Calculated properties

1. VFeCoSi in F-43m, neutral Co-on-V antisite, 32-atom cell: DFT-PBE mean density of states in a window of roughly ±0.4 eV centred on EF 0.739 states/eV per atom, spin polarisation near the Fermi level 38.80 %, total magnetic moment per cell 15.82 Bohr magnetons, maximum spin magnetic moment on a single atom 1.342 Bohr magnetons
2. YFe4Al8 in I4/mmm, neutral iron-on-aluminum antisite defect (Fe_Al) (14-fold site), simulation box of 26 atoms: DFT-PBE mean density of states in a window of roughly ±0.4 eV centred on EF 0.624 states/eV per atom, spin polarisation near the Fermi level -29.39 %, total magnetic moment per cell 13.52 Bohr magnetons, maximum spin magnetic moment on a single atom 2.423 Bohr magnetons
3. beta1-NiZn, nickel-site iron (Fe_Ni), x_Fe = 6.25%: DFT (LDA) mean density of states in a window of roughly ±0.4 eV centred on EF 0.446 states/eV per atom, spin polarisation near the Fermi level -18.51 %, total magnetic moment per cell 1.817 Bohr magnetons, maximum spin magnetic moment on a single atom 1.987 Bohr magnetons
4. Cu3Ga in P63/mmc, neutral copper-on-gallium antisite defect (Cu_Ga), simulation box of 24 atoms: DFT-PBE (remark: doubtful) mean density of states in a window of roughly ±0.4 eV centred on EF 0.314 states/eV per atom